DFT results

[r²SCAN] BaSrMg6Ag4 (Pmmm), 1 + 1 superlattice: mass per unit volume = 4.490 g/cm³, mean NN distance = 2.991 Å, unit-cell edge length a = 4.619 Å, unit-cell edge length b = 6.086 Å, lattice constant c = 10.55 Å, mean bond length at the Sr site for 18-fold coordination = 3.690 Å
[HSE06] Sc2SeSF2 (P21/m), 4 + 4 superlattice: mass per unit volume = 4.593 g/cm³, mean NN distance = 2.415 Å, unit-cell edge length a = 6.710 Å, unit-cell edge length b = 3.583 Å, lattice constant c = 14.38 Å, angle β between the conventional lattice vectors a and c = 90.04 °
[r2SCAN+D3(BJ)] SSeTa (P3m1, no. 156), m/n superlattice, m = 3, n = 3: mass per unit volume = 7.653 g/cm³, mean NN distance = 2.521 Å, unit-cell edge length a = 3.423 Å, lattice constant c = 18.73 Å, mean bond length at the Se site for 3-fold coordination = 2.584 Å, mean bond length at the S site for 3-fold coordination = 2.473 Å
[r²SCAN] CaLaSeTe (P4/mmm, no. 123), m/n superlattice, m = 1, n = 1: mass per unit volume = 5.196 g/cm³, mean NN distance = 3.090 Å, unit-cell edge length a = 4.465 Å, lattice constant c = 6.180 Å, mean bond length at the Se site for 6-fold coordination = 3.135 Å, mean bond length at the Te site for 6-fold coordination = 3.135 Å
[r²SCAN] GeMg2SiY (Cmmm, no. 65), m/n superlattice, m = 1, n = 1: mass per unit volume = 3.865 g/cm³, mean NN distance = 2.681 Å, unit-cell edge length a = 5.922 Å, unit-cell edge length b = 11.67 Å, lattice constant c = 5.926 Å, mean bond length at the Ge site for 5-fold coordination = 2.652 Å
[HSE06] SnSiO4 (I-4m2): mass per unit volume = 5.298 g/cm³, mean NN distance = 1.823 Å, unit-cell edge length a = 3.741 Å, lattice constant c = 9.440 Å, mean bond length at the Si site for 6-fold coordination = 1.836 Å
[r²SCAN] BrClCrFIn (Pmmm, no. 47), m/n superlattice, m = 1, n = 1: mass per unit volume = 4.484 g/cm³, mean NN distance = 2.506 Å, unit-cell edge length a = 3.960 Å, unit-cell edge length b = 5.184 Å, lattice constant c = 5.434 Å, mean bond length at the Br site for 2-fold coordination = 2.717 Å
[r²SCAN] Mg2Pt2AlGa intermetallic (P-6m2, no. 187), m/n superlattice, m = 1, n = 1: mass per unit volume = 9.235 g/cm³, mean NN distance = 2.647 Å, unit-cell edge length a = 4.380 Å, lattice constant c = 5.796 Å, mean bond length at the Ga site for 3-fold coordination = 2.529 Å, mean bond length at the Al site for 3-fold coordination = 2.529 Å